Simulation summary

[r²SCAN+rVV10//rev-vdW-DF2] cleavage of C₂H₄* into 2 CH₂* on Si-terminated WSi₂(112) in its tetragonal phase (remark: not checked against measurements; the surface itself rearranges): reaction energy relative to isolated adsorbed species, without coadsorbate interactions = 0.01 eV
[r²SCAN+rVV10//rev-vdW-DF2] side-chain bond scission in cyclo[C(C(C)(CH₂))CHCHC(CH₂)CHCH]* to form cyclo[C(C(C)(CH))CHCHC(CH₂)CHCH]* and H* on Ru(0001) (remark: not checked against measurements): reaction energy relative to isolated adsorbed species, without coadsorbate interactions = 0.05 eV